Calculations on interstitial N at the Σ3 (112)[1-10] symmetric tilt grain boundary in CsCl-type RuAl (1.15 solute atoms per nm²) with RPBE (remark: not checked against measurements) yield a segregation energy from the same sort of site in bulk RuAl (negative if bound) (most stable site) of -0.96 eV.